Cs2InBiBr5Cl (I4mm) was studied in PET-OMat-S (machine-learned potential), where its E_form equals -1.38 eV/atom.
Within HSE06, the (11-20) surface of HgCdSeTe (R3m) (6.8 Å film) is found to have an ionization energy of 5.76 eV.
The (110) surface of RuCoSi2 (P4/mmm) (4.1 Å film) was studied in PBE, where its E_surf equals 1.37 J/m².
A neutral iodine vacancy (V_{I}) in Li4NI (R-3m) (24-atom supercell, referenced to the pure elements) was studied in SevenNet-0 (machine-learned potential), where its formation enthalpy equals 2.95 eV.
Within PBEsol, substitutional zirconium on the hafnium site (Zr_{Hf}) (next to 6 N) in Hf2NbCN2 (P3m1) (1 in every 8 substituted) is found to have an energy of substitution of 0.08 eV.
ordered GaTe0.5Se0.5 (P6_3mc) was studied in PBE+D3(BJ), where its elastic tensor component C13 equals 11.02 GPa, its elastic tensor component C33 equals 38.16 GPa and its elastic tensor component C44 equals 9.56 GPa.
ordered In0.75Ga0.25N (P-43m) was studied in PBE, where its enthalpy of mixing ΔH_mix from the F-43m end members InN and GaN equals 31.06 meV/atom.
A neutral phosphorus vacancy (V_{P}) in Ga3P2As (I-4m2) (cell size N_atoms = 30) was studied in r2SCAN (remark: doubtful), where its total spin magnetic moment of the cell equals 0.977 μ_B.
Substitutional scandium on the lanthanum site (Sc_{La}) in LaYAl2O6 (Imm2) (1 in every 4 substituted) was studied in PBEsol, where its energy of substitution equals 1.12 eV.
The (100) surface of Hf3Ge2 (P4/mbm) (10.6 Å slab) was studied in PBEsol, where its E_surf equals 2.39 J/m².
Within PBEsol, Na2TaNbS6 (R3) is found to have an E_form of -1.03 eV/atom.
Substitutional yttrium on the strontium site (Y_{Sr}) in SrPt2 (Fd-3m) (1 in every 8 substituted) was studied in r2SCAN, where its a-axis length equals 7.807 angstrom, its avg. dopant–NN distance (16 neighbors) equals 3.235 angstrom and its volumetric strain based on volume per atom equals -0.760 %.
Within r2SCAN, Zr2Ga (I4/mcm) is found to have a near-Fermi-level density of states (DOS, window half-width ≈ 0.4 eV) of 0.922 states/eV per atom.
Within rev-vdW-DF2, the (111) surface of Nb (5.7 Å slab) is found to have a near-Fermi-level density of states (DOS, window half-width ≈ 0.2 eV) of 0.875 states/eV per atom.
Within PBEsol, a slab cut parallel to the (110) plane of NaLaO2 (thickness of about 8 Å, with substitution of the outermost La by Lu) is found to have a calculated minimum direct band gap of 2.136 eV.
Cl substituting for S (site 2 of 4) in HfSnS4 (P3m1) (1 in 16) was studied in PBE+D3(BJ), where its a-axis length equals 3.646 angstrom, its length of lattice vector c equals 11.68 angstrom, its avg. dopant–NN distance (3 neighbors) equals 2.740 angstrom and its volumetric strain based on volume per atom equals 0.796 %.
Within PBE, the (110) surface of TaVC2 (P4/mmm) (10.9 Å slab) is found to have an electron work function of 3.86 eV.
The (001) surface of YNbO4 (P2_1) (15.8 Å slab) was studied in PBE (remark: doubtful: it includes the strain energy of another functional's geometry), where its E_surf equals 1.72 J/m².
A two-dimensional (2D) nanosheet of Sr2CuO2I2 (I4/mmm) (2 monolayers) was studied in PBE+D3(BJ), where its cleavage energy E_cl equals 0.35 J/m².
Within HSE06, the (11-20) surface of delafossite AgRhO2 (9.3 Å slab) is found to have an ionization energy of 5.43 eV.
Within PBE, a neutral nitrogen vacancy (V_{N}) (site 3 of 4) in ordered Ge1.5Si1.5N4 (C2) (cell size N_atoms = 28) is found to have a maximum local spin moment of 0.622 μ_B.
Within LDA, a two-dimensional (2D) nanosheet of BiSbS3 (P2_1/m) (2 monolayers) is found to have an ionization energy of 5.89 eV.
Within PBE, substitutional copper on the palladium site (Cu_{Pd}) in PdSe2 (Pa-3) (1 in every 8 substituted) is found to have a near-Fermi-level density of states (DOS, window half-width ≈ 0.4 eV) of 0.571 states/eV per atom.
A neutral gold vacancy (V_{Au}) in β-Ti3Au (Pm-3n) (cell size N_atoms = 32) was studied in PBEsol, where its near-Fermi-level density of states (DOS, window half-width ≈ 0.4 eV) equals 1.179 states/eV per atom.